Compound & Symmetry & Case & Functional & Remark & Calculated band gap Eg [eV] \\
\hline
PtAu3 & C2/m & - & optB88-vdW & - & 0.00 \\
ordered Cs0.4Li0.6H & C2/m & - & DD-r²SCANH & - & 5.12 \\
Mn5Mo & C2/m & - & r²SCAN & doubtful & 0.00 \\
TaNi5 & Cmmm & under biaxial strain of -1.5% in the (001) plane & r²SCAN+rVV10 & - & 0.00 \\